Calculated properties

When Si–O bond cleavage in Si(OSiH3)F2-OSiH3 (SiO2 cluster model) by HF2⁻ and NH4⁺ in aqueous solution (3 further explicit waters, etchant at 1 mol/L, its parts already together, an alternative to the lowest path found, associative path) is calculated with r²SCAN-D4/SMD//B3LYP-D4 (remark: this method missed its lab check), the Gibbs energy barrier at 25 °C (largest rise from the reactants or any minimum reached first) is 25.4 kJ/mol.

We ran r²SCAN-D4/SMD//B3LYP-D4 on the aqueous cleavage of the Si-N bond of Si(CH3)2(NH2)-NHSiH3 (a cluster model of SiCN) by OH⁻ (3 further explicit waters, etchant at 1 mol/L, associative path) (remark: this method missed its lab check; ωB97M-V's Si-N barriers are far below those from measured etch rates) and found that its Gibbs energy barrier at 25 °C (largest rise from the reactants or any minimum reached first) is 74.4 kJ/mol and its log10 of the Eyring rate per bond in s⁻¹ (25 °C, 1 mol/L of etchant) is -0.2.

When Si–O bond cleavage by aqueous HF2⁻ at Si(OH)2-O in the Si(OH)2O(SiH2O)2 ring (a cluster model of strained SiO2) (3 further explicit waters, etchant at 1 mol/L, associative path) is calculated with r²SCAN-D4/SMD//B3LYP-D4 (remark: this method missed its lab check), the Gibbs energy barrier at 25 °C (largest rise from the reactants or any minimum reached first) is 35.0 kJ/mol and the log10 of the Eyring rate per bond in s⁻¹ (25 °C, 1 mol/L of etchant) is 6.7.

When the aqueous cleavage of the Si-O bond of Si(OH)F2-OSi(OH)3 (a cluster model of SiO2) by HF2⁻ (3 further explicit waters, etchant at 1 mol/L, an alternative to the lowest path found, associative path) is calculated with PBE0-D3(BJ)/SMD//B3LYP-D4 (remark: this method missed its lab check), the Gibbs energy barrier at 25 °C (largest rise from the reactants or any minimum reached first) is 53.9 kJ/mol.

We ran r²SCAN-D4/SMD//B3LYP-D4 on the aqueous cleavage of the Si-F bond of Si(OSiH3)2(OH)-F (a cluster model of fluorinated SiO2) by OH⁻ (3 further explicit waters, etchant at 1 mol/L, an alternative to the lowest path found, associative path) (remark: this method missed its lab check) and found that its Gibbs energy barrier at 25 °C (largest rise from the reactants or any minimum reached first) is 60.0 kJ/mol.

We ran ωB97M-V/SMD//B3LYP-D4 on the aqueous cleavage of the Ge-Ge bond of GeH(GeH3)(OH)-GeH3 (a cluster model of germanium) by HF2⁻ (3 further explicit waters, etchant at 1 mol/L, an alternative to the lowest path found, associative path) (remark: this method missed its lab check; rough, as a constrained structure stands in for a saddle; ωB97M-V's barriers for Ge and SiGe are far above those from measured etch rates) and found that its Gibbs energy barrier at 25 °C (largest rise from the reactants or any minimum reached first) is 124.6 kJ/mol.

When the cleavage of the Si–Si bond in the Si cluster model Si(OH)2F-SiH3 by aqueous F⁻ (3 further explicit waters, etchant at 1 mol/L, an alternative to the lowest path found, associative path) is calculated with LC-ωPBE-D3(BJ)/SMD//B3LYP-D4 (remark: this method missed its lab check), the Gibbs energy barrier at 25 °C (largest rise from the reactants or any minimum reached first) is 76.6 kJ/mol.

We ran r²SCAN-D4/SMD//B3LYP-D4 on Cl2 oxidation of the Si–H bond of the Si model cluster SiH(SiH3)2–H in water (3 further explicit waters, etchant at 1 mol/L, one-step oxidation) (remark: this method missed its lab check) and found that its Gibbs energy barrier at 25 °C (largest rise from the reactants or any minimum reached first) is 43.5 kJ/mol and its log10 of the Eyring rate per bond in s⁻¹ (25 °C, 1 mol/L of etchant) is 5.2.

When Si–O bond cleavage in Si(OH)2F-OSi(OH)3 (a cluster model of SiO2) by H2O2 in aqueous solution with the reagent's O–O bond left intact (3 further explicit waters, etchant at 1 mol/L, associative path) is calculated with ωB97M-V/SMD//B3LYP-D4 (remark: this method missed its lab check), the Gibbs energy barrier at 25 °C (largest rise from the reactants or any minimum reached first) is 75.7 kJ/mol, the log10 of the Eyring rate per bond in s⁻¹ (25 °C, 1 mol/L of etchant) is -0.5 and the log10 of the second-order Eyring rate constant per bond in L mol⁻¹ s⁻¹ (25 °C, dilute limit) is -0.5.

We ran r²SCAN-D4/SMD//B3LYP-D4 on the aqueous oxidation of the Si-Si bond of SiH2-SiH2 in the ring SiH2(SiH2)3 (a cluster model of amorphous silicon) by HO2⁻ (3 further explicit waters, etchant at 1 mol/L, a second alternative to the lowest path found, multistep oxidation) (remark: this method missed its lab check) and found that its Gibbs energy barrier at 25 °C (largest rise from the reactants or any minimum reached first) is 25.7 kJ/mol.

When the Si(NHSiH3)2(NH2)-NHSiH3 + H3O⁺ acid hydrolysis reaction in water (Si–N cleavage, silicon nitride cluster model) (3 further explicit waters, etchant at 1 mol/L, associative path) is calculated with ωB97M-V/SMD//B3LYP-D4 (remark: this method missed its lab check; ωB97M-V's Si-N barriers are far below those from measured etch rates), the Gibbs energy barrier at 25 °C (largest rise from the reactants or any minimum reached first) is 32.9 kJ/mol, the log10 of the Eyring rate per bond in s⁻¹ (25 °C, 1 mol/L of etchant) is 7.0 and the log10 of the second-order Eyring rate constant per bond in L mol⁻¹ s⁻¹ (25 °C, dilute limit) is 9.6.

We ran ωB97M-V/C-PCM//B3LYP-D4 on the aqueous cleavage of the Ge-H bond of Ge(GeH3)3-H (a cluster model of germanium) by water (3 further explicit waters, in pure water, direct path with no adduct) (remark: this method missed its lab check; ωB97M-V's barriers for Ge and SiGe are far above those from measured etch rates) and found that its Gibbs energy barrier at 25 °C (largest rise from the reactants or any minimum reached first) is 211.3 kJ/mol and its log10 of the Eyring rate per bond in s⁻¹ (25 °C, in pure water) is -24.2.

When Si-O bond cleavage in Si(OH)3-OH by H3PO4 in aqueous solution (3 further explicit waters, etchant at 1 mol/L, associative path) is calculated with r²SCAN-D4/SMD//B3LYP-D4 (remark: this method missed its lab check), the Gibbs energy barrier at 25 °C (largest rise from the reactants or any minimum reached first) is 52.1 kJ/mol and the log10 of the Eyring rate per bond in s⁻¹ (25 °C, 1 mol/L of etchant) is 3.7.

When the aqueous cleavage of the Zn-O bond of Zn(OH)(H2O)2-OZn(OH)(H2O)2 (a cluster model of an oxide of In, Ga, Zn or Sn, such as IGZO or ITO) by Cl⁻ (3 further explicit waters, etchant at 1 mol/L, a path on which the metal first binds the new group) is calculated with ωB97M-V/C-PCM//B3LYP-D4 (remark: this method missed its lab check; the metal has fewer neighbors than in many solids, so may react far more easily than its film; the metal may hold too few waters; ωB97M-V's barriers on metals are below measured ones; forms with a further bridge, which can be much lower, were left out), the Gibbs energy barrier at 25 °C (largest rise from the reactants or any minimum reached first) is 28.2 kJ/mol and the log10 of the Eyring rate per bond in s⁻¹ (25 °C, 1 mol/L of etchant) is 7.9.

When the aqueous cleavage of the Si-O bond of Si(CH2NH2)(OH)2-OSiH3 (a cluster model of a low-k film or a silane's monolayer) by HF (3 further explicit waters, etchant at 1 mol/L, associative path) is calculated with LC-ωPBE-D3(BJ)/SMD//B3LYP-D4 (remark: this method missed its lab check), the Gibbs energy barrier at 25 °C (largest rise from the reactants or any minimum reached first) is 54.1 kJ/mol and the log10 of the Eyring rate per bond in s⁻¹ (25 °C, 1 mol/L of etchant) is 3.3.

When Si-N hydrolysis in Si(NHSiH3)2F-NHSiH3 (SiN cluster model, aqueous, ethylenediamine-assisted) (3 further explicit waters, etchant at 1 mol/L, a second alternative to the lowest path found, associative path) is calculated with LC-ωPBE-D3(BJ)/SMD//B3LYP-D4 (remark: this method missed its lab check; ωB97M-V's Si-N barriers are far below those from measured etch rates), the Gibbs energy barrier at 25 °C (largest rise from the reactants or any minimum reached first) is 50.1 kJ/mol.